{"formula": "C54 TiGe2", "sg": "Fddd", "case": "-0.5% biaxial strain in the (001) plane", "xc": "PBEsol+DMFT", "largest lasting magnetic moment of any d shell in the paramagnetic regime [Bohr magnetons]": 0.073, "max. d-shell μ_inst [Bohr magnetons]": 1.638, "effective mass enhancement": 1.113}
{"formula": "Ru2AlGa", "sg": "P4/mmm", "xc": "PBEsol+DMFT", "largest lasting magnetic moment of any d shell in the paramagnetic regime [Bohr magnetons]": 0.152, "max. d-shell μ_inst [Bohr magnetons]": 1.435, "effective mass enhancement": 1.221}
{"formula": "stannite-type CuMn2InSe4", "case": "-0.75% (001) biaxial strain", "xc": "PBEsol+DMFT", "largest lasting magnetic moment of any d shell in the paramagnetic regime [Bohr magnetons]": 4.807, "max. d-shell μ_inst [Bohr magnetons]": 4.827}
{"formula": "TiInSeS", "sg": "R3m", "case": "cell parameters taken from ZrInSeS", "xc": "PBEsol+DMFT", "largest lasting magnetic moment of any d shell in the paramagnetic regime [Bohr magnetons]": 0.326, "max. d-shell μ_inst [Bohr magnetons]": 1.527, "effective mass enhancement": 1.294}
{"formula": "AuRhS2", "sg": "R-3m", "xc": "PBEsol+DMFT", "largest lasting magnetic moment of any d shell in the paramagnetic regime [Bohr magnetons]": 0.043, "max. d-shell μ_inst [Bohr magnetons]": 1.163}
{"formula": "ZrNb", "sg": "P4/nmm", "xc": "PBEsol+DMFT", "largest lasting magnetic moment of any d shell in the paramagnetic regime [Bohr magnetons]": 0.150, "max. d-shell μ_inst [Bohr magnetons]": 1.753, "effective mass enhancement": 1.060}
{"formula": "NbV5", "sg": "Cmmm", "xc": "PBEsol+DMFT", "largest lasting magnetic moment of any d shell in the paramagnetic regime [Bohr magnetons]": 0.352, "max. d-shell μ_inst [Bohr magnetons]": 1.917, "effective mass enhancement": 1.312}
{"formula": "HfRh2Ga", "sg": "I4/mmm", "xc": "PBEsol+DMFT", "largest lasting magnetic moment of any d shell in the paramagnetic regime [Bohr magnetons]": 0.098, "max. d-shell μ_inst [Bohr magnetons]": 1.205, "effective mass enhancement": 1.097}
{"formula": "TiCoCuAl", "sg": "Pmm2", "xc": "PBEsol+DMFT", "largest lasting magnetic moment of any d shell in the paramagnetic regime [Bohr magnetons]": 0.203, "max. d-shell μ_inst [Bohr magnetons]": 1.658, "effective mass enhancement": 1.309}
{"formula": "TiCu2", "sg": "Cmcm", "xc": "PBEsol+DMFT", "largest lasting magnetic moment of any d shell in the paramagnetic regime [Bohr magnetons]": 0.314, "max. d-shell μ_inst [Bohr magnetons]": 1.694, "effective mass enhancement": 1.369}
{"formula": "BaNiS3", "sg": "P63/mmc", "xc": "PBEsol+DMFT", "largest lasting magnetic moment of any d shell in the paramagnetic regime [Bohr magnetons]": 0.054, "max. d-shell μ_inst [Bohr magnetons]": 1.029, "effective mass enhancement": 1.050}
{"formula": "Sc2ZrCo3", "sg": "P4/mmm", "xc": "PBEsol+DMFT", "largest lasting magnetic moment of any d shell in the paramagnetic regime [Bohr magnetons]": 0.361, "max. d-shell μ_inst [Bohr magnetons]": 1.468, "effective mass enhancement": 1.651}